- IrPtP4 (space group P21/c), temperature: 300: DFT-r2SCAN phonon thermal conductivity along the c axis at 300 K from r2SCAN Boltzmann transport calculations 44.04 W/(m K)
- BeSiO$_3$ (space group R$\bar{3}$c), temperature: 300: DFT-r2SCAN phonon thermal conductivity along the c axis at 300 K from r2SCAN Boltzmann transport calculations 19.97 W/(m K)
- AgAl3Sb2Te2 (space group Pmc21), temperature: 300: r²SCAN+rVV10 phonon thermal conductivity along the c axis at 300 K from r2SCAN Boltzmann transport calculations 2.70 W/(m K)
- LiHfZrIr$_2$CuSn$_2$ (space group R3m), temperature: 300: r²SCAN+rVV10 phonon thermal conductivity along the c axis at 300 K from r2SCAN Boltzmann transport calculations 1.14 W/(m K)
- LiBe$_2$AlS$_4$ (lithium beryllium aluminum sulfide) (space group I$\bar{4}$), temperature: 300: DFT-r2SCAN phonon thermal conductivity along the c axis at 300 K from r2SCAN Boltzmann transport calculations 35.22 W/(m K)
- Mo$_2$Se$_3$S (space group P$\bar{6}$m2), temperature: 300: r²SCAN+rVV10 phonon thermal conductivity along the c axis at 300 K from r2SCAN Boltzmann transport calculations 1.29 W/(m K)
- CaSiTeO6 (space group P312), temperature: 300: DFT-r2SCAN phonon thermal conductivity along the c axis at 300 K from r2SCAN Boltzmann transport calculations 6.01 W/(m K)
- MgSi$_2$C$_2$ (space group R$\bar{3}$m), temperature: 300: DFT-r2SCAN phonon thermal conductivity along the c axis at 300 K from r2SCAN Boltzmann transport calculations 35.67 W/(m K)
- MoB$_3$As$_5$ (space group P3m1), temperature: 300: DFT-r2SCAN phonon thermal conductivity along the c axis at 300 K from r2SCAN Boltzmann transport calculations 41.35 W/(m K)
- Rh2O3 (space group Pbcn), temperature: 300, grain: 20: DFT-r2SCAN phonon thermal conductivity along the c axis at 300 K from r2SCAN Boltzmann transport calculations 49.62 W/(m K)
- Lu$_2$Ti$_2$O$_7$ (lutetium titanate) (space group C2/m), temperature: 300: DFT-r2SCAN phonon thermal conductivity along the c axis at 300 K from r2SCAN Boltzmann transport calculations 5.79 W/(m K)
- B3 magnesium selenide, temperature: 300: r²SCAN+rVV10 phonon thermal conductivity along the c axis at 300 K from r2SCAN Boltzmann transport calculations 25.37 W/(m K)
- In$_3$O$_3$N (space group R$\bar{3}$m), temperature: 300: DFT-r2SCAN phonon thermal conductivity along the c axis at 300 K from r2SCAN Boltzmann transport calculations 20.56 W/(m K)
- AgZn2InTe4 (space group I-42m), temperature: 300: r²SCAN+rVV10 phonon thermal conductivity along the c axis at 300 K from r2SCAN Boltzmann transport calculations 3.29 W/(m K)
- ZnGa2GeN4 (space group I-42m), temperature: 300, grain: 20: DFT-r2SCAN phonon thermal conductivity along the c axis at 300 K from r2SCAN Boltzmann transport calculations 91.72 W/(m K)
- GeSiTe$_3$ (space group C2), temperature: 300: r²SCAN+rVV10 phonon thermal conductivity along the c axis at 300 K from r2SCAN Boltzmann transport calculations 0.53 W/(m K)
- AuSbTe (space group C2/c), temperature: 300: r²SCAN+rVV10 phonon thermal conductivity along the c axis at 300 K from r2SCAN Boltzmann transport calculations 2.93 W/(m K)
- wurtzite beryllium selenide, temperature: 300: DFT-r2SCAN phonon thermal conductivity along the c axis at 300 K from r2SCAN Boltzmann transport calculations 80.42 W/(m K)
- BeGa$_2$O$_4$ (beryllium gallium oxide) (space group R$\bar{3}$), temperature: 300: DFT-r2SCAN phonon thermal conductivity along the c axis at 300 K from r2SCAN Boltzmann transport calculations 19.38 W/(m K), r2SCAN lattice thermal conductivity to linear CTE ratio κ$_L$/α at 300 K 9.65 MW/m
- wurtzite zinc sulfide, temperature: 300: DFT-r2SCAN phonon thermal conductivity along the c axis at 300 K from r2SCAN Boltzmann transport calculations 37.37 W/(m K) [expt.: ZnS (phase not stated): thermal conductivity = 27 W/(m K) (polycrystal, CVD, multispectral grade)]
- AlWO$_4$ (aluminum tungsten oxide) (space group C2/m), temperature: 300: DFT-r2SCAN phonon thermal conductivity along the c axis at 300 K from r2SCAN Boltzmann transport calculations 27.78 W/(m K)
- BePt$_2$S$_3$ (beryllium platinum sulfide) (space group I$\bar{4}$m2), temperature: 300: DFT-r2SCAN phonon thermal conductivity along the c axis at 300 K from r2SCAN Boltzmann transport calculations 25.03 W/(m K)
- GaSi$_2$PO$_2$N$_4$ (space group P1), temperature: 300: DFT-r2SCAN phonon thermal conductivity along the c axis at 300 K from r2SCAN Boltzmann transport calculations 49.70 W/(m K)
- Cs$_3$AsTe$_3$ (space group C2/c), temperature: 300: r²SCAN+rVV10 phonon thermal conductivity along the c axis at 300 K from r2SCAN Boltzmann transport calculations 0.30 W/(m K)